* AuPd3W2 (space group Pmm2): PET-MAD-S 1.6 (machine-learned potential) formation energy 0.06 eV/atom